tetragonal Ag₇Cu (space group P4/mmm, #123) / EAM (force field) / elastic stiffness constant C44: 49.31 GPa / Hill-averaged Poisson ratio: 0.365 / longitudinal wave velocity of the polycrystalline aggregate: 3.863 km s⁻¹ / shear sound speed (polycrystalline): 1.779 km s⁻¹ / Debye temperature from elastic constants: 234.7 K
orthorhombic NbRuMo₄ (space group Cmmm, #65) / GGA-PBEsol (remark: without LO-TO splitting) / highest optical phonon frequency at Γ: 259 cm⁻¹
monoclinic Ge₃Hg₃Se₅Te (space group C2/m, #12) / MACE-MPA-0 (machine-learned potential) / E_f: -0.11 eV atom⁻¹
orthorhombic MoNb₂C (space group Cmcm, #63) / WC (remark: doubtful: it includes the strain energy of another functional's geometry) / E_f: -0.06 eV atom⁻¹
orthorhombic NaAgSe (space group Cmme, #67) / r²SCAN (remark: doubtful: it relaxed to a cell whose proportions differ from the given one's by over 8%) / E_f: -0.68 eV atom⁻¹
μ-Nb₇Co₆, P = 4 GPa / GGA-PBEsol / computed bandgap: 0.00 eV
bromoform (CHBr3) (space group P63), at 4 GPa / rVV10 (remark: doubtful) / harmonic average of the effective mass of holes over crystal directions: 0.870 m_e
MgCd3TeSe3 (space group Cm) / r²SCAN (remark: doubtful: it includes the strain energy of another functional's geometry) / E_f: -0.85 eV atom⁻¹
monoclinic Be₂Ge₂PSbAs₂ (space group C2, #5) / MACE-MPA-0 (machine-learned potential) / volume: 20.8 Å³ per atom
InGaAs2 (space group R-3m), +0.75% biaxial strain in the (11-20) plane / CHGNet 0.3.0 (machine-learned potential) / E_strain: -7.128 meV per atom / ⟨σ_∥⟩ (tension positive): -0.242 GPa
orthorhombic GeIrSi (space group Pnma, #62) / TASK / D(E) averaged from about 0.4 eV below to about 0.4 eV above E_F: 0.325 states/eV per atom
hexagonal AuZnAs (space group P6₃mc, #186) / WC / D(E) averaged from about 0.2 eV below to about 0.2 eV above E_F: 0.170 states/eV per atom